Simulation summary

dissociation of adsorbed CH3CH2OH into adsorbed CH3CHOH and H on Mo(110) at an EtCp precoverage of 2.3 nm⁻², 1.75 nm² cell
functional: rev-vdW-DF2
remark: this method missed its lab check on clean surfaces' barriers
transition-state energy relative to the adsorbed reactant: 0.87 eV
activation barrier for the back reaction starting from separately adsorbed products: 1.45 eV
TS energy vs. gas-phase reactant: 0.40 eV

the reaction NH3* → NH2* + H* on Ir(111) precovered with 1.2 (Cp) per nm², 1.61 nm² cell
functional: r²SCAN+rVV10//rev-vdW-DF2
remark: the same calculation in rev-vdW-DF2 missed its lab check on clean surfaces' barriers
transition-state energy relative to the adsorbed reactant: 1.32 eV
activation barrier for the back reaction starting from separately adsorbed products: 1.12 eV

reaction Ru(CH2CHCHCH2)(PhEt)* → Ru(CH2CHCCH2)(PhEt)* + H* on Ru(10-15) precovered with 11.8 H per nm², 1.69 nm² cell, PhEt: ethylbenzene
functional: r²SCAN+rVV10//rev-vdW-DF2
remark: the same calculation in rev-vdW-DF2 missed its lab check on clean surfaces' barriers; an adsorbate's ring lies on the surface, and has nearly left its metal
transition-state energy relative to the adsorbed reactant: 0.83 eV

decomposition of chemisorbed or physisorbed CH3CC to surface-bound CH2CC and H on Hf/N-terminated HfN(100)
functional: RPBE//rev-vdW-DF2
transition-state energy relative to the adsorbed reactant: 1.26 eV

the reaction Ru(acac)2(CO)2* → Ru(acac)2(CO)* + CO* on Al-terminated RuAl(100) precovered with 1.9 CH3CH(CH2)CH3 per nm², 1.61 nm² cell, acac: acetylacetonate
functional: rev-vdW-DF2
remark: this method missed its lab check on clean surfaces' barriers
transition-state energy relative to the adsorbed reactant: 0.91 eV
TS energy vs. gas-phase reactant: -3.48 eV

CHOH* → HCO* + H* on Al/Cu-terminated θ-CuAl2(101)
functional: rev-vdW-DF2
remark: this method missed its lab check
transition-state energy relative to the adsorbed reactant: 0.66 eV

Co(CO)4* dissociation to Co(CO)3* and CO* on the Si-terminated CoSi2(111) surface at a precoverage of 8.1 Cl nm⁻², 1.12 nm² cell
functional: optB88-vdW//rev-vdW-DF2
remark: the same calculation in rev-vdW-DF2 missed its lab check on clean surfaces' barriers; the surface itself rearranges
transition-state energy relative to the adsorbed reactant: 1.13 eV
TS energy vs. gas-phase reactant: 0.64 eV

Al(CH3)2* dissociation into Al(CH3)* and CH3* on Co(0001)
functional: r²SCAN+rVV10//rev-vdW-DF2
remark: the same calculation in rev-vdW-DF2 missed its lab check
transition-state energy relative to the adsorbed reactant: 0.16 eV

SiCl2N(CH3)2* → N(CH3)2* + SiCl2* on Si/Ti-terminated Ti5Si3(0001)
functional: rev-vdW-DF2
remark: this method missed its lab check; the program warned about an electronic state
transition-state energy relative to the adsorbed reactant: 1.38 eV

NH3* dissociation to NH2* + H* on F/Rh(111) with 11.9 F atoms/nm², 1.01 nm² cell
functional: r²SCAN+rVV10//rev-vdW-DF2
remark: the same calculation in rev-vdW-DF2 missed its lab check on clean surfaces' barriers; the slab's lower magnetic state isn't used
transition-state energy relative to the adsorbed reactant: 2.56 eV
TS energy shift, covered minus clean surface, gas-referenced: -0.03 eV

EtCp ligand dissociation, Al(CH3CH(CH2)CH3)2(EtCp)* → Al(CH3CH(CH2)CH3)2* + (EtCp)*, on the Al-terminated NiAl(100) surface
functional: RPBE//rev-vdW-DF2
remark: a bond is so stretched that an adsorbate may be little more than its pieces; an adsorbate's ring lies on the surface, and has nearly left its metal; the path may not begin at the reactant's pose; further bonds break past the saddle
transition-state energy relative to the adsorbed reactant: 0.54 eV

reaction Al(CH3)Cl* → AlCl* + CH3* on the Al/Rh termination of RhAl(110) precovered by Al(CH3) at 5.9 per nm², 1.01 nm² cell
functional: optB88-vdW//rev-vdW-DF2
remark: the same calculation in rev-vdW-DF2 missed its lab check on clean surfaces' barriers; the layer rearranges into a higher form than its reference, and a lower one may exist; a lower path, on which other bonds change too, may exist; only an estimate, as no saddle converged
transition-state energy relative to the adsorbed reactant: 3.58 eV
activation barrier for the back reaction starting from separately adsorbed products: 2.25 eV
TS energy shift, covered minus clean surface, gas-referenced: 3.38 eV

reaction SiClN(CH3)2* → N(CH3)2* + SiCl* on Mo/Si-terminated tetragonal MoSi2(110)
functional: RPBE//rev-vdW-DF2
transition-state energy relative to the adsorbed reactant: 0.90 eV

the reaction CHCHCHCHC* → CHCHCHC* + CH* on Pt(111)
functional: r²SCAN+rVV10//rev-vdW-DF2
remark: the same calculation in rev-vdW-DF2 missed its lab check
transition-state energy relative to the adsorbed reactant: 1.32 eV

reaction Co(acac)3* → Co(acac)2* + acac* on Co/Si-terminated CoSi(100) precovered with 5.1 Cl per nm², 1.56 nm² cell, acac: acetylacetonate
functional: RPBE//rev-vdW-DF2
remark: only an estimate, as no saddle converged; the reactant is unbound in this method, so this means little
transition-state energy relative to the adsorbed reactant: 4.19 eV

SiH2Cl2* → SiHCl2* + H* on Si-terminated IrSi(011) (b < a < c) with 8.9 Cl nm⁻² preadsorbed, 1.57 nm² cell
functional: rev-vdW-DF2
remark: this method missed its lab check on clean surfaces' barriers
transition-state energy relative to the adsorbed reactant: 0.89 eV
TS energy vs. gas-phase reactant: 0.57 eV
TS energy shift, covered minus clean surface, gas-referenced: 0.98 eV

the reaction NH3* → NH2* + H* on Al-terminated Ni2Al3(10-11)
functional: optB88-vdW//rev-vdW-DF2
remark: the same calculation in rev-vdW-DF2 missed its lab check
transition-state energy relative to the adsorbed reactant: 0.79 eV
TS energy vs. gas-phase reactant: -0.33 eV

the reaction Si2Cl6* → SiCl2SiCl3* + Cl* on Si-terminated PtSi(011) (axes b < a < c) precovered with 3.8 CH2CHCH2 per nm², 1.58 nm² cell
functional: optB88-vdW//rev-vdW-DF2
remark: the same calculation in rev-vdW-DF2 missed its lab check on clean surfaces' barriers; the barrier may be too high, as the path starts above the reactants' lowest state; the barrier may be too low, as DFT didn't follow the whole path
transition-state energy relative to the adsorbed reactant: 1.10 eV
TS energy vs. gas-phase reactant: 0.24 eV

surface decomposition of CH3Br* to CH3* + Br* on the Si termination of Mo5Si3(110)
functional: rev-vdW-DF2
remark: this method missed its lab check
transition-state energy relative to the adsorbed reactant: 0.40 eV
TS energy vs. gas-phase reactant: -0.21 eV

SiH4* → SiH3* + H* on Ni/Si-terminated NiSi(111) with 2.6 preadsorbed PF3 per nm², 1.16 nm² cell
functional: rev-vdW-DF2
remark: this method missed its lab check on clean surfaces' barriers
transition-state energy relative to the adsorbed reactant: 0.27 eV
activation barrier for the back reaction starting from separately adsorbed products: 1.62 eV
TS energy vs. gas-phase reactant: -0.03 eV

reaction Si2H6* → 2 SiH3* on Si-terminated tetragonal WSi2(112) precovered with 4.8 CH3 per nm², 1.24 nm² cell
functional: r²SCAN+rVV10//rev-vdW-DF2
remark: the same calculation in rev-vdW-DF2 missed its lab check on clean surfaces' barriers; the barrier may be too high, as the path starts above the reactants' lowest state; the layer rearranges into a higher form than its reference, and a lower one may exist
transition-state energy relative to the adsorbed reactant: 1.87 eV
activation barrier for the back reaction starting from separately adsorbed products: 2.09 eV
TS energy vs. gas-phase reactant: 1.62 eV
TS energy shift, covered minus clean surface, gas-referenced: 1.51 eV

CH3F* → CH3* + F* on D0₂₃-ZrAl3(110), Al-terminated
functional: rev-vdW-DF2
remark: this method missed its lab check
transition-state energy relative to the adsorbed reactant: 0.47 eV
TS energy vs. gas-phase reactant: 0.18 eV